Computed values

HSE06 gives an As vacancy near the interface of Al2O3 on As-terminated In0.5Ga0.5As(001) (distance into In0.5Ga0.5As from interface 1 of 3.8 Å, interface 1 being the upper (001) face of In0.5Ga0.5As with As termination, against Al2O3, neighbours 2 Ga + 2 In) (remark: one site in one model; one charge is only metastable; includes a wider rearrangement of the stack; this method missed its lab check; includes rebonding) a vertical CTL from q = +2 to q = +1 with respect to the In0.5Ga0.5As VBM of 0.54 eV, a lattice relaxation energy following the vertical +2 → +1 transition of 1.23 eV and a total mass-weighted displacement, +2/+1 of 61.8 amu^½ Å.